Simulation summary

Compound	Symmetry	Case	Functional	Result
Cd2Zn3S5(010) slab	No. 8	slab thickness = 7.8 Å	Stillinger-Weber (force field)	specific surface energy 1.1 J m⁻²
strontium aluminum niobate	No. 225	germanium on the aluminum site, 1/4 substitution	optB88-vdW	substitutional energy 5.7 eV